Calculated properties

r²SCAN+D4 gives ThO(TeO3) [P2_1/c] a formation energy of -2.64 eV/atom.
HSE06 defect energies with mass action gives WSe2 with Nb impurities at 10^20.55 cm⁻³, grown at 900 °C under conditions corresponding to 0.5 on a scale from anion-poor (0) to anion-rich (1) (remark: an upper limit) a log10 of the compensating charge per cm³ of 12.
DFT (r2SCAN) gives LuPdAs [P-62m] a net magnetic moment of 0.00 μB/atom.
DFT-PBEsol gives NbN on six monolayers of AlN on GaN strained by −0.45%, with In in channel monolayer 4 (remark: planes in order from the GaN) a mean barrier height of 1.65 eV, a least buckling of a nitride plane of 0.57 Å and a depth of the electron gas of 7.77 Å.
r²SCAN+rVV10 predicts that BeGaAlTe4 [I-4] has a volume of 28.5 Å³/atom.
VASP (PBE, half hole) gives the +0.5%-strained surface with HO–Si(O)(O)–Si–SH dimers a O 1s shift of 0.58 eV, a Si 2p shift of the left atom of 2.68 eV and a Si 2p shift of the right atom of 0.75 eV.
r²SCAN+rVV10 predicts that the (11-1) surface of K2BeO2 [P21/c] has a surface energy of 0.50 J/m2.
DFT (r2SCAN) predicts that CaRhGe(1 0 1) [Pnma] has a work function of 2.58 eV.
HSE (25% exact exchange in Si, 33% in Ge) defect energies with mass action predicts that Ge:Ga (N_Ga = 10^20.63 cm⁻³, T_growth = 900 °C) has a log10 of the holes per cm³ of 20.63 and a log10 of the solubility per cm³ of 20.72.
r²SCAN+rVV10 gives Hf9Pb4C6 [R-3m] a density of 13.04 g/cm³, an energy above competing phases of 26 meV/atom, a cohesive energy of 7.09 eV/atom and a states at Fermi level of 0.28 per eV per atom.
DFT (r2SCAN) predicts that Pr2MgNi2(1 1 0) [P4/mbm] (spin polarisation off) has a surface energy of 1.09 J/m2.
HSE06+D3 gives CuAlS2 [R3m] a formation energy of -0.83 eV/atom.